Computed values

rhombohedral BaNi₄O₈ (barium nickel oxide) in R3̄m, no. 166, S atom occupying a Ni lattice site (site 1 of 2), 1/8 substitution by r2SCAN -> DOS near E_F (about ±0.4 eV) 0.365 states/eV per atom, spin polarization near the Fermi level 62.70 %, total spin magnetic moment of the cell 5.981 Bohr magnetons, maximum local spin moment 1.505 Bohr magnetons
tetragonal intermetallic Co₂Cu₂Al in I4/mmm, no. 139, (001) surface plane, 14.2 Å slab by HSE06 (remark: doubtful: the cells may be in different spin or electronic states, so their differences needn't come from the stated change) -> DOS near E_F (about ±0.2 eV) 0.246 states/eV per atom, spin polarization near the Fermi level -1.68 %, maximum local spin moment 1.684 Bohr magnetons
orthorhombic SrRh₂SiGe in Cmme, no. 67, Sb atom occupying a Si lattice site, 1/6 substitution by r2SCAN -> substitution energy E_sub 0.60 eV
orthorhombic CsGaBr₄ (cesium gallium bromide) in Pnma, no. 62 by r2SCAN -> V/N 39.0 Å^3/atom
orthorhombic InAl₃As₂Sb₂ in Cmm2, no. 35, neutral As-site vacancy, 32-atom supercell by LDA (remark: doubtful: the moment doesn't fit the electron count, so bands are partly filled on this k-mesh) -> calculated largest energy gap near the Fermi level 0.239 eV, calculated E_LUMO − E_HOMO 0.000 eV
rhombohedral intermetallic Cu₇Al₆ in R3̄m, no. 166 by EAM (force field) -> elastic tensor component C44 16.02 GPa, Voigt-Reuss-Hill Poisson ratio ν_VRH 0.381, longitudinal wave velocity of the polycrystalline aggregate 5.073 km s⁻¹, polycrystalline shear wave velocity 2.223 km s⁻¹, Debye characteristic temperature from elastic data 306.6 K
CdHg2Te3 in F222, (110) surface, 7.5 Å film by HSE06 (remark: doubtful: it includes the strain energy of another functional's geometry) -> surface energy σ -0.04 J/m2
orthorhombic NbTi₃O₈ (niobium titanium oxide) in Pmm2, no. 25 by HSE06 -> DOS near E_F (about ±0.4 eV) 0.272 states/eV per atom
orthorhombic intermetallic Hf₆Fe₅Co in Immm, no. 71, (001) surface plane, 6.6 Å slab by PBEsol -> work function Φ 4.35 eV
monoclinic intermetallic Ag₈CuSn₂ in C2/m, no. 12 by HSEsol -> DOS near E_F (about ±0.4 eV) 0.234 states/eV per atom
orthorhombic perovskite CaZrO₃, (001) surface plane, 5.6 Å slab by HSE06 -> VBM depth below vacuum 6.54 eV
hexagonal intermetallic Hf₆CrSnPb in P6̄, no. 174 by LDA (remark: doubtful: it includes the strain energy of another functional's geometry) -> alloy formation enthalpy from the P6̄2m parent compounds Hf₆CrSn₂ and Hf₆CrPb₂ -0.243 meV atom⁻¹